Computed values

## Au2PTe3I2 [Pm], biaxially strained by -1% in the (001) plane
GGA-PBE results
lattice parameter along the a axis: 4.537 Å
unit-cell edge length b: 4.027 Å
lattice parameter c: 13.31 Å
crystal density: 7.251 g cm⁻³
mean nearest-neighbour (NN) spacing: 2.814 Å
smallest first-neighbour distance of tellurium: 2.525 Å